DFT results

crystal	symmetry	case	functional	remark	surface energy σ [J m-2]	measured
B2 Sc1 V1	P2_1/m, #11	(010) face, slab thickness = 4.6 Å	DFT-PBEsol	-	2.87	-
TaSi3C4	P3m1	(11-20) surface, 7.9 Å film	DFT-r2SCAN	doubtful: it includes the strain energy of another functional's geometry	2.27	-
B2 Co1 Ni3	Fmm2, #42	(110) face, slab thickness = 5.4 Å	PET-OMat-S (machine-learned potential)	-	2.41	-
t-LaNbO4	-	(001) face, slab thickness = 5.9 Å	DFT-PBEsol	-	0.73	-
tetragonal γ-LiAlO2	-	(001) face, slab thickness = 7.9 Å	rigid-ion Morse (force field)	-	2.01	-
hexagonal close-packed Ru	-	(0001) face, slab thickness = 17.0 Å	MS2	doubtful: it includes the strain energy of another functional's geometry	3.06	-
In	Im-3m, #229	(111) face, slab thickness = 6.4 Å	PET-MAD-S 1.6 (machine-learned potential)	-	0.34	In (I4/mmm): mean surface energy 0.63 J/m² (generally measured just below melting point)
β-MoB	-	(001) face, slab thickness = 9.2 Å	WC	doubtful: it includes the strain energy of another functional's geometry	3.79	-